DFT results

We ran HSE06@PBE on SrGaSnH in P3m1 and found that its theoretical min. direct gap is 1.255 eV.